Simulation summary

[r²SCAN] tetragonal Y2MgRh3Ge4 [No. 115]: field gradient Vzz (Y) = 3.55 ×10²¹ V/m², field gradient's asymmetry (Y) = 0.03, field gradient Vzz (Mg) = 0.42 ×10²¹ V/m², field gradient's asymmetry (Mg) = 0.00, quadrupole coupling size (Mg) = 2.03 MHz, highest NQR line (Mg) = 0.608 MHz
[r2SCAN+rVV10] vacancy-ordered double perovskite (NH4)2TeBr6: field gradient Vzz (N) = 0.00 ×10²¹ V/m², field gradient Vzz (H) = 3.10 ×10²¹ V/m², field gradient's asymmetry (H) = 0.00, quadrupole coupling size (H) = 0.214 MHz, highest NQR line (H) = 0.160 MHz, field gradient Vzz (Te) = 0.00 ×10²¹ V/m²
[r²SCAN] tetragonal Ba8Hf3Sb4O24 [No. 139]: field gradient Vzz (Ba) = -3.54 ×10²¹ V/m², field gradient's asymmetry (Ba) = 0.30, quadrupole coupling size (Ba) = 20.2 MHz, highest NQR line (Ba) = 10.3 MHz
[r2SCAN+U] trigonal Ba3Fe2HfO9 [No. 164]: field gradient Vzz (Fe) = 0.27 ×10²¹ V/m², field gradient's asymmetry (Fe) = 0.00, field gradient Vzz (Hf) = -1.75 ×10²¹ V/m², field gradient's asymmetry (Hf) = 0.00, quadrupole coupling size (Hf) = 142 MHz, highest NQR line (Hf) = 30.5 MHz
[r²SCAN] hexagonal SrAgGa [No. 194]: field gradient Vzz (Ga) = 11.0 ×10²¹ V/m², field gradient's asymmetry (Ga) = 0.00, quadrupole coupling size (Ga) = 45.7 MHz, highest NQR line (Ga) = 22.8 MHz
[r²SCAN] tetragonal MoRh2Zn [No. 123]: field gradient Vzz (Mo) = 1.43 ×10²¹ V/m², field gradient's asymmetry (Mo) = 0.00, quadrupole coupling size (Mo) = 0.762 MHz, highest NQR line (Mo) = 0.229 MHz, field gradient Vzz (Rh) = 4.29 ×10²¹ V/m², field gradient's asymmetry (Rh) = 0.00
[r²SCAN] orthorhombic Sr2AlTiS5 [No. 36]: field gradient Vzz (Al) = -1.41 ×10²¹ V/m², field gradient's asymmetry (Al) = 0.82, quadrupole coupling size (Al) = 4.99 MHz, highest NQR line (Al) = 1.36 MHz, field gradient Vzz (Ti) = 6.02 ×10²¹ V/m², field gradient's asymmetry (Ti) = 0.19
[r²SCAN] tetragonal Ba2AgZn4In3 [No. 115]: field gradient Vzz (Ba) = -2.97 ×10²¹ V/m², field gradient's asymmetry (Ba) = 0.31, quadrupole coupling size (Ba) = 17.0 MHz, highest NQR line (Ba) = 8.61 MHz, field gradient Vzz (Ag) = 10.4 ×10²¹ V/m², field gradient's asymmetry (Ag) = 0.00
[r²SCAN] monoclinic Cs2Rb2V2O7 [No. 12]: field gradient Vzz (Cs) = -5.57 ×10²¹ V/m², field gradient's asymmetry (Cs) = 0.46, quadrupole coupling size (Cs) = 0.462 MHz, highest NQR line (Cs) = 0.097 MHz, field gradient Vzz (V) = 4.02 ×10²¹ V/m², field gradient's asymmetry (V) = 0.29
[r²SCAN] monoclinic MgTaF6 [No. 12]: field gradient Vzz (Mg) = 0.078 ×10²¹ V/m², field gradient's asymmetry (Mg) = 0.60, quadrupole coupling size (Mg) = 0.378 MHz, highest NQR line (Mg) = 0.107 MHz, field gradient Vzz (Ta) = -14.0 ×10²¹ V/m², field gradient's asymmetry (Ta) = 0.12
[r²SCAN] LaYTeO6 [P-31c]: field gradient Vzz (La) = -0.055 ×10²¹ V/m², field gradient's asymmetry (La) = 0.00, quadrupole coupling size (La) = 0.276 MHz, highest NQR line (La) = 0.059 MHz, field gradient Vzz (Y) = 10.2 ×10²¹ V/m², field gradient's asymmetry (Y) = 0.00
[r²SCAN] tetragonal Cu4Zn3Al [No. 139]: field gradient Vzz (Cu) = -0.59 ×10²¹ V/m², field gradient's asymmetry (Cu) = 1, quadrupole coupling size (Cu) = 3.14 MHz, highest NQR line (Cu) = 1.81 MHz, field gradient Vzz (Al) = -0.07 ×10²¹ V/m², field gradient's asymmetry (Al) = 0.00
[r2SCAN+U+rVV10] PbFeBr5 [C2/c]: field gradient Vzz (Pb) = -28.4 ×10²¹ V/m², field gradient's asymmetry (Pb) = 0.41, field gradient Vzz (Fe) = 1.05 ×10²¹ V/m², field gradient's asymmetry (Fe) = 0.88
[r²SCAN] monoclinic Cs2WO4 (cesium tungstate) [No. 12]: field gradient Vzz (W) = 4.87 ×10²¹ V/m², field gradient's asymmetry (W) = 0.98
[r²SCAN] monoclinic CaIn2Si2O8 [No. 14]: field gradient Vzz (Ca) = 3.04 ×10²¹ V/m², field gradient's asymmetry (Ca) = 0.96, quadrupole coupling size (Ca) = 3.00 MHz, highest NQR line (Ca) = 0.579 MHz, field gradient Vzz (In) = -5.02 ×10²¹ V/m², field gradient's asymmetry (In) = 0.64
[r²SCAN] monoclinic KFeVS3 [No. 11]: field gradient Vzz (V) = 4.57 ×10²¹ V/m², field gradient's asymmetry (V) = 0.37, quadrupole coupling size (V) = 5.74 MHz, highest NQR line (V) = 1.21 MHz